Calculated properties

At the HSE06 at r2SCAN's lattice level, an aluminum–tin defect pair (Al_Si–Sn_Si) in quartz (SiO2) in P3_221, #154 (charge 0, C1 symmetry, local vibrational mode: the only one, mostly of atoms other than the defect's Al, in a phonon gap) (remark: its lab check passed, but had no case like this) shows a harmonic vibrational wavenumber of 1062 cm^-1. At the HSE06 hybrid DFT level, a nitrogen interstitial defect in monoclinic ZrO2 (total magnetization (μB): 1 for q = +4, 0 for q = +3, metastable minimum for q = +3) (remark: one charge is never the lowest (negative U); from an extrapolated curve; such values missed their lab check) shows a structural relaxation energy of the q = +4 state from the atomic positions of the q = +3 state of 1.64 eV and a Huang–Rhys S of the final charge state +4 after a vertical transition at the geometry of charge state +3 of 32. At the harmonic transition-state theory on RPBE//rev-vdW-DF2 level, the reaction SiHF* → SiF* + H* on Si-terminated ZrSi2(021) (axes c < a < b) (remark: the barrier may be too low, as DFT didn't follow the whole path) shows a log10 of the forward rate constant in s⁻¹ at 200 °C of 11.2, a log10 of the forward rate constant in s⁻¹ at 300 °C of 11.4, a log10 of the forward rate constant in s⁻¹ at 400 °C of 11.6 and a log10 of the site-normalized backward rate constant in s⁻¹ at unit coverages, 300 °C of 6.4. According to r2SCAN+rVV10, one adsorbed copper atom at a step with a triangular microfacet (B type) on the (0001) surface of osmium (remark: this method missed its lab check on barriers) has an Ed on the upper terrace (hop mechanism) of 0.170 eV, an activation energy for adatom hopping along the foot of the step of 0.504 eV, a barrier for adatom descent by rolling over the step edge, from the upper-edge site of 0.475 eV and an Ehrlich–Schwoebel barrier for hopping (step-descent saddle energy minus terrace saddle energy) of 0.345 eV. According to HSE06-D3(BJ)//r2SCAN+rVV10, the reaction Hf(HCOO)4* → Hf vacancy + Hf(HCOO)4(g) at a top Hf atom (originally bonded to 6 F) on amorphous HfOF2 (1.39 nm² cell) (remark: not checked against measurements; one site of one small amorphous model) has a desorption energy (E_des) of the etch product of 4.06 eV. At the r2SCAN+rVV10 level, fluorinated anatase TiO2(101), with 5.2 terminal F and 5.2 bridging F per nm², after adsorbing 1.7 HF per nm² (1.16 nm² surface cell) (remark: a rebuilt layer, which a real surface needn't reach; from a provisional projection) shows a mean ICOHP of the intact back bonds to F, O before the modification (lifted surface Ti bonded to 1 F of the added atoms) of -3.52 eV and a mean ICOHP of the intact back bonds to F, O after the modification (lifted surface Ti bonded to 1 F of the added atoms) of -2.80 eV. According to r2SCAN+rVV10, a slab model of the monoclinic ZrO2 (-111) surface (P21/c, free-standing, 6 cation layers) (bare faces, Ta/N codoping (1 Ta replacing Zr, 1 N replacing O) per 44 Å², in the outermost cation layer) (remark: not checked against measurements) has a minimum separation d_min between tantalum and nitrogen atoms of 1.91 Å and an average change in the vectors between bonded atoms far from any dopant of 0.01 Å. According to ωB97M-V//r2SCAN+rVV10, the reaction Zr(OiPr)3* + F* + iPrOH(g) → Zr(OiPr)4* + HF(g) at a top Zr atom (originally bonded to 6 F) on (100) face of β-ZrF4 (1.54 nm² surface cell) (remark: not checked against measurements; a state may be metastable) has a ΔE_uptake of the ligand of 0.36 eV. At the ωB97X-D3(BJ) level, the TS for the abstraction ScCl3 + GeH3 → ScCl2 + GeH3Cl in the gas phase (on the doublet potential energy surface) shows an absolute value of the imaginary frequency of 124 cm^-1, an additional inter-reactant Sc–Ge bond distance of 3.07 Å, a bond order (Mayer) of the additional Sc···Ge bonding interaction between the reactants of 0.27, a Hirshfeld fragment charge (first reactant) of -0.30 e and a spin density summed over the first reactant's atoms of 0.83. According to PBEsol on HSE06 geometries, a platinum-for-indium substitution in InP (charge +1, spin 1, about Cs symmetry, nucleus: In with 4 P at 2.55 to 2.60 Å, 4.13 Å from the atom with the most spin, mean of 2 alike) (remark: the ground state is unsure; rough, as it's sensitive to the k-mesh; the isotropic part lacks core polarization) has an A_iso(¹¹⁵In) of 68.4 MHz and a b(¹¹⁵In) (A∥ = a + 2b) of 5.60 MHz. At the HSE06+rVV10 on r2SCAN+rVV10 geometries level, a lone aluminum (Al) atom on free-standing pristine monolayer 1H-WSe2, lattice stretched 6% in both in-plane directions (remark: the same calculation in r2SCAN+rVV10 missed its lab check; at its deepest site the atom has taken the place of one W, which it pushed off) shows a binding energy at the most stable site, relative to the free atom (positive = bound) of 3.31 eV. According to ωB97M-V//ωB97X-D3(BJ), the reactant complex of the gas-phase abstraction Al(CH3CH(CH3)O)(CH3)2 + CF3 → Al(CH3CH(CH2)O)(CH3)2 + CHF3 (doublet) (remark: not checked against measurements) has an enthalpy change from the free reactants at 298 K of -13.1 kJ mol⁻¹. According to DD-PBE0 on HSE06 geometries, an aluminum–tantalum defect pair (Al_Hf–Ta_Hf) in HfZrO4 in Pc, #7 (polar orthorhombic phase, Hf and Zr in alternate (001) planes, charge +1, spin 1/2, about C1 symmetry, nucleus: Zr with 7 O at 2.01 to 2.37 Å, 2.37 Å from the atom with the most spin) has a ⁹¹Zr quadrupole coupling constant CQ of -49.3 MHz and a net spin within the atom's Voronoi cell of -0.007 electrons. At the HSE06 ΔSCF on r2SCAN geometries level, a Ga atom (neighbours O at 1.90, 1.92, 2.06 and 2.12 Å; H at 1.60 Å; nearest metal Zn at 2.86 Å; 1.6 Å from the defect) at interstitial H (charge -1; as H on metal; nearest metals Ga at 1.6 Å, In at 2.1 Å, Zn at 2.9 Å, Zn at 3.4 Å and Zn at 3.4 Å) in amorphous 1:2:1 indium-gallium-zinc oxide (remark: not checked against measurements; a learned potential made the glass; usually not the lowest form at this charge; includes a lasting rearrangement of the glass; without the cell's charged background, about 0.2 eV higher per unit of positive charge) shows a Ga 2p core-level binding energy shift relative to the Ga average in the defect-free film of 0.08 eV. At the r2SCAN+rVV10 level, one Kr atom in TiSi2O6 with an amorphous structure (at one cell's bottleneck, in a ring of 4 Ti, 4 Si and 8 O atoms, centred 1.81 Å from the nearest atom of the undisturbed glass, closest contact Kr to O 2.78 Å, at the transition state) (remark: a learned potential made the glass; bonds of the glass change) shows a guest harm. vib. freq. (highest, glass fixed) of 180 cm^-1 and a guest harm. vib. freq. (2nd highest, glass fixed) of 110 cm^-1. At the r2SCAN meta-GGA level, B on Mg's site next to Ti on Mg's site in MgO in Fm-3m (charge +3, Cs symmetry, local vibrational mode: the 3rd highest of 4, mostly of atoms other than the defect's B) (remark: its lab check passed, but had no case like this) shows a Δω_harm (¹¹B→¹⁰B at defect B) of 2.4 cm^-1. At the r2SCAN with a full core hole level, an O atom (neighbours Ga at 1.86 Å (which has 5 O), Ga at 1.89 Å (3 O), In at 2.11 Å (5 O); 2.44 Å from the defect) at an O vacancy (charge 0; the missing O was bonded to 3 Ga; nearest metals Ga at 1.4 Å, Ga at 1.6 Å, Ga at 2.8 Å, Ga at 3.2 Å and Ga at 3.4 Å) in amorphous In-Ga-O with In:Ga = 1:5 (broadening of 1 eV, energy axis shifted so the ZnO peak matches experiment) (remark: such values missed their lab check; a learned potential made the glass) shows an onset energy of the oxygen K-edge NEXAFS spectrum at the 0.25 Mb level of 532.45 eV, an E_centroid (O K-edge XAS, 528–548 eV) of 538.95 eV, an O K-edge XANES peak energy (peak 1 of 2) of 534.1 eV and an energy of the 2nd of 2 peaks in the O K-edge XANES of 540.8 eV. According to RPBE on r2SCAN geometries, beryllium diffusion via vacancies in orthorhombic TiSi2 in Cmcm, #63 (substituting for Si, with an Si vacancy partner, cell setting a < c < b, rich conditions bounded by the elemental phases or by spontaneous vacancy formation, other compounds neglected) (remark: the same calculation in r2SCAN missed its lab check; diffusion in real samples may be far faster) has an activation energy of diffusion with equilibrium vacancies, Ti-rich of 1.25 eV and an activation energy of diffusion with equilibrium vacancies, Si-rich of 1.94 eV. According to DD-PBE0 on HSE06 geometries, a cadmium–iron defect pair (Cd_Ga–Fe_Ga) in GaN (charge -1, spin 5/2, about Cs symmetry, nucleus: Ga with 4 N at 1.94 to 1.95 Å, 3.17 Å from the atom with the most spin, mean of 2 alike, the higher in isotropic coupling's size of 2 such) has an e²qQ/h for ⁶⁹Ga of 1.35 MHz and a net spin within the atom's Voronoi cell of 0.009 electrons. According to r2SCAN+rVV10, Se-doped layered hexagonal Zn0.67Mg0.33O, held flat, with Se on 8.33% of anion sites (no applied stress, one SQS realization with cell contents Zn32Mg16O44Se4) has an effective coordination number of Zn of 3.8, a mean Zn bond length of 2.022 Å, an effective coordination number of Mg of 4.6, a mean Mg bond length of 2.039 Å, an effective coordination number of Se of 4.9 and a mean Se bond length of 2.394 Å. According to r2SCAN on HSE06 geometries, a beryllium–hafnium defect pair (Be_Al–Hf_Al) in AlN (charge -1, spin 1/2, about C1 symmetry, nucleus: Be with 4 N at 1.77 to 1.94 Å, part of the defect, 2.92 Å from the atom with the most spin) has an isotropic hyperfine coupling constant for ⁹Be of -0.78 MHz, an axial hyperfine constant (A∥ − a_iso)/2 of the ⁹Be nucleus of -0.21 MHz, a ⁹Be quadrupole coupling constant of 0.41 MHz and a net spin within the atom's Voronoi cell of 0.004 electrons. At the rev-vdW-DF2 level, atomic Si adsorbed on Si-terminated tetragonal WSi2(112) precovered with 12.9 O per nm² (1.24 nm² cell) (remark: the surface itself rearranges; the layer rearranges into a higher form than its reference, and a lower one may exist; may include a further rebuilding of the surface) shows a shortest Si(adsorbate)–Si(surface) bond length of 2.30 Å and a closest Si(ads)–W(surf) contact of 2.92 Å. According to detailed balance with unit sticking on optB88-vdW//rev-vdW-DF2, N2 on the Al-terminated (110) surface of D0₂₃ ZrAl3 (remark: the same calculation in rev-vdW-DF2 missed its lab check on binding energies) has a log10 of the rate constant for desorption in s⁻¹ at 200 °C of 8.5, a log10 of the rate constant for desorption in s⁻¹ at 300 °C of 10.0 and a log10 of the rate constant for desorption in s⁻¹ at 400 °C of 10.9. At the r2SCAN+rVV10 level, scandium and vanadium co-doped ZrO2, antipolar orthorhombic phase (Pbca), at 6.25% and 6.25% of cation sites, respectively (no applied stress, one SQS realization with cell contents Zr28Sc2V2O64) (remark: not checked against measurements) shows a shortest lattice parameter of the pseudocubic cell of 5.000 Å, an intermediate pseudocubic lattice parameter of 5.062 Å and a longest pseudocubic lattice parameter of 5.231 Å. According to r2SCAN meta-GGA, an aluminum–aluminum defect pair (Al_Ge–Al_Ge) in α-quartz GeO2 in P3_121, #152 (ground-state configuration in each charge state) (remark: the supercell may bias an open shell's anisotropy; not checked against measurements) has a lowest diagonal component of the elastic dipole tensor in its principal axes, for charge state -1 and a Fermi level at the valence band edge (positive if it swells the crystal) of -1.4 eV, an intermediate principal value of the elastic dipole tensor (positive = expansive) for charge state -1, Fermi level at the VBM of 2.1 eV and a highest elastic dipole principal value for the defect with charge -1, Fermi level at the top of the valence band (expansion positive) of 3.8 eV. According to r2SCAN meta-GGA, a Zn atom (bonded to 4 O; 2.54 Å from the defect) at interstitial H (charge +1; as a hydroxyl; nearest metals In at 2.4 Å, Zn at 2.5 Å, Zn at 2.6 Å, In at 2.6 Å and In at 2.6 Å) in amorphous 3:1:1 indium-gallium-zinc oxide (remark: such values missed their lab check; a learned potential made the glass) has a ⁶⁷Zn C_Q of 24.6 MHz and an electric field gradient asymmetry parameter of 0.80. According to ωB97M-V//ωB97X-D3(BJ), gaseous TeMe(NEt2) (name: (diethylamido)(methyl)tellurium) has a Te 5p contribution to the orbital from which the electron is removed in vertical ionisation of 93 % and a r.m.s. radius of the orbital that loses an electron on vertical ionisation of 1.7 Å. According to PBEsol on r2SCAN geometries, an extra La atom in amorphous Ru70Ta30 (relaxed from the largest voids, mean over sites) (remark: the same calculation in r2SCAN missed its lab check; a learned potential made the glass; single hops understate the barrier to diffusion) has a minimum single-hop barrier of 2.42 eV. According to r2SCAN+rVV10, Pca2₁ Hf0.5Zr0.5O2 with Si on 6.25% and Ce on 6.25% of the cation sites (zero stress, single Hf14Zr14Si2Ce2O64 SQS, single domain, axis 1 ∥ long axis, axis 3 ∥ P (fluorite reference)) has a piezoelectric tensor component e33 at fixed internal coordinates of 0.54 C m⁻², a relaxed-ion minus clamped-ion piezoelectric constant e33 of -2.75 C m⁻² and a frozen-ion elastic constant C33 of 438 GPa. According to r2SCAN meta-GGA, Mo_Zn-doped MgZnO2 (Pmc21) at 6.25% site fraction, 1.3×10²¹ Mo/cm³ (ordered alloy, periodic array of neutral dopants, at the undoped r2SCAN lattice, site symmetry 1, no spin-orbit coupling) (remark: not checked against measurements; another form is close in energy, and other methods may prefer it; one dopant per cell can't show mixed charge states; dopant states pin the Fermi level, so the carrier count is an estimate) has a number of conduction electrons per impurity atom of 0.13. According to harmonic transition-state theory on optB88-vdW//rev-vdW-DF2, the reaction AlH2(dmap)* → AlH2* + dmap* on Al-terminated NiAl(100) (dmap: 1-dimethylamino-2-propoxide) (remark: the same calculation in rev-vdW-DF2 missed its lab check on barriers; only an estimate, as no saddle converged) has a log10 of the forward rate constant in s⁻¹ at 200 °C of -2.7, a log10 of the forward rate constant in s⁻¹ at 300 °C of 0.2, a log10 of the forward rate constant in s⁻¹ at 400 °C of 2.2, a log10 of the site-normalized backward rate constant in s⁻¹ at unit coverages, 300 °C of 2.1 and a log10 of the reactive sticking probability at 300 °C of 0.0. At the HSE06-D3(BJ) on r2SCAN+rVV10 geometries level, single Se atom on free-standing 1L h-BN with a 21.8° 5–7 tilt grain boundary and B–B bonds (the defect, once relaxed, is different on its two sides, one of which is termed upper) (remark: r2SCAN+rVV10 missed the one such barrier measured; bonds of the sheet break open; partly strain, at r2SCAN+rVV10's lattice constant) shows an energy at the permeation saddle point (free-atom limit taken as zero) of 3.19 eV and a penetration TS energy referenced to an adatom on the defect-free sheet of 3.67 eV.